Ge1 Se2 Sn1 in P21/m, No. 11, two-dimensional crystal, layer number N = 1 by DFT (r2SCAN) => ionization energy 4.7 eV
Mg1 N2 Zr1(101) in I41/amd, No. 141, 16.0-Å-thick slab by hybrid DFT (HSE06) => ionization energy 4.8 eV
AlSe (aluminium monoselenide) in P63mc, No. 186, two-dimensional crystal, layer number N = 1 by DFT (r2SCAN) => ionization energy 6.1 eV
Sr2CuGaO3S in P4/nmm, (100) surface, 9.6 Å film by DFT-PBEsol => ionization energy 3.2 eV
As1 Ca1 La1 Se1(11-20) in R3m, No. 160, 10.7-Å-thick slab by hybrid DFT (HSE06) => ionization energy 4.1 eV
Ag2 Sr1 Te2(110) in C2/c, No. 15, 9.7-Å-thick slab by HISS => ionization energy 5.2 eV
As1 Se2 in C2/m, No. 12, two-dimensional crystal, layer count 2 by rVV10 (remark: doubtful) => ionization energy 5.0 eV
Mg3 Se1 Te2(010) in Cc, No. 9, 20.0-Å-thick slab by LAK => ionization energy 6.1 eV
TiSe2 (titanium(IV) selenide) in P-3c1, No. 165, two-dimensional crystal, layer number N = 1 by r2SCAN+D3(BJ) => ionization energy 5.5 eV
CaFeCoC2 in I-4m2, (100) surface, 6.8 Å film by DFT (LDA) => ionization energy 4.3 eV
Ba2AuO2I in R-3m, (11-20) surface, 8.7 Å film by rev-vdW-DF2 => ionization energy 4.0 eV
C1 Ge2 Si2(010) in Cm, No. 8, 3.6-Å-thick slab by hybrid DFT (HSE06) => ionization energy 5.2 eV
Ag2HgGeSe2Te2 in Fmm2, (110) surface, 6.1 Å film by GAM (remark: doubtful: the cells may differ in a second way, such as a distortion that only some of them made, so their differences needn't come from the stated change) => ionization energy 5.2 eV
Cl6 Cs1 Pb1 Tl1(11-20) in P312, No. 149, 3.6-Å-thick slab by DFT-PBEsol => ionization energy 6.7 eV
Al2 S1 Si1(110) in I-42d, No. 122, 15.7-Å-thick slab by DFT (r2SCAN) => ionization energy 5.3 eV
Sr2TiO3F2 in P4/nmm, (100) surface, 9.4 Å film by DFT (r2SCAN) => ionization energy 5.5 eV
Nb1 Pt2 Sc1 Sn2(100) in Pmn21, No. 31, 8.8-Å-thick slab by rev-vdW-DF2 => ionization energy 4.4 eV
Bi2 O6 U1(10-10) in P-3m1, No. 164, 10.0-Å-thick slab by DFT (r2SCAN) => ionization energy 6.3 eV
SiTe (silicon monotelluride) in C2, No. 5, two-dimensional crystal, layer number N = 1 by MS1 => ionization energy 4.3 eV
Ge1 Mg2 O6 Si1(010) in P21/c, No. 14, 10.1-Å-thick slab by MS0 => ionization energy 6.5 eV
Au1 Se3 Sr1 Y1(010) in P21/m, No. 11, 6.1-Å-thick slab by DFT-PBEsol => ionization energy 4.4 eV
BaCuBiTe3 in P21/m, (010) surface, 8.8 Å film by hybrid DFT (HSE06) => ionization energy 4.9 eV
Bi2InS4Cl in C2/m, (010) surface, 9.7 Å film by DFT-PBEsol => ionization energy 5.8 eV
As1 Ba2 Hg1 Sb1(010) in P21/m, No. 11, 14.1-Å-thick slab by optB88-vdW => ionization energy 4.0 eV